| Formula | Case | Method | Total energy per atom referenced to zero strain [meV/atom] | 2D uniaxial stress σ (positive in tension) [N/m] |
|---|---|---|---|---|
| indium gallium selenide InGaSe2 | isolated sheet, +2% uniaxial strain along a shortest lattice vector, other dimensions held | PBEsol | 2.178 | 1.158 |